Simulation summary

Crystal; System; Theory; Minimum Cu-Si distance from the solute [Å]; net Bader charge of the Cu solute [e]; Voronoi cell volume of the Cu solute [Å³]
interstitial Cu at the Σ5 (310)[001] symmetric tilt grain boundary in diamond-cubic Si; most stable site, charge 0, one solute atom per 0.94 nm²; r2SCAN; 2.48; 0.08; 16.9